Calculated properties

* TiMo3S6Te2 (P3m1), on the lattice of ZrMo3S6Te2: r2SCAN+D3(BJ) mean density of states in a window of roughly ±0.4 eV centred on EF 0.231 states/eV per atom
* triclinic Ni2PtPd5Co4 (P1), P1 order with 35% unlike pairs: HSE06 (remark: doubtful: the cells may be in different spin or electronic states, so their differences needn't come from the stated change) mean density of states in a window of roughly ±0.4 eV centred on EF 0.315 states/eV per atom, DOS spin polarization near EF -24.99 %, max. atomic spin moment ms 2.362 μ_B
* TiTa2NbS8 (P2/m), +1.8% shear strain between [100] and [001]: r2SCAN-L mean density of states in a window of roughly ±0.4 eV centred on EF 0.497 states/eV per atom
* hexagonal Al3PtNb2 (P6_3/mmc), on the lattice of Nb2NiAl3: rev-vdW-DF2 mean density of states in a window of roughly ±0.4 eV centred on EF 0.391 states/eV per atom
* Mn12Si5 (R32): LAK mean density of states in a window of roughly ±0.4 eV centred on EF 0.627 states/eV per atom, DOS spin polarization near EF -44.44 %, max. atomic spin moment ms 3.582 μ_B
* cubic GaCoRuZr (F-43m): PBEsol mean density of states in a window of roughly ±0.4 eV centred on EF 0.304 states/eV per atom
* monoclinic Co4Fe4SiGe3 (Cm): HSE12s (remark: doubtful: the cells may be in different spin or electronic states, so their differences needn't come from the stated change) mean density of states in a window of roughly ±0.4 eV centred on EF 0.201 states/eV per atom, DOS spin polarization near EF 7.54 %
* monoclinic Cu2Au8Mn (C2/m), -0.75% biaxial strain in the (100) plane: PBEsol mean density of states in a window of roughly ±0.4 eV centred on EF 0.318 states/eV per atom, DOS spin polarization near EF -7.71 %, max. atomic spin moment ms 4.016 μ_B, strain energy 0.624 meV/atom, average in-plane stress (σxx + σyy)/2 (tensile > 0) -0.745 GPa
* MnCoPd2Cu8 (I4mm): HSE06 mean density of states in a window of roughly ±0.4 eV centred on EF 0.269 states/eV per atom, DOS spin polarization near EF -21.94 %, max. atomic spin moment ms 4.189 μ_B
* tetragonal RuMnCaGe2 (I-4m2), spins parallel: AM05 mean density of states in a window of roughly ±0.4 eV centred on EF 0.517 states/eV per atom, DOS spin polarization near EF -10.70 %, max. atomic spin moment ms 2.674 μ_B
* trigonal Al3In3N4As2 (P3m1): LDA mean density of states in a window of roughly ±0.4 eV centred on EF 0.150 states/eV per atom
* orthorhombic CuPd6Nb (Cmmm), P4/mmm order: r2SCAN mean density of states in a window of roughly ±0.4 eV centred on EF 0.721 states/eV per atom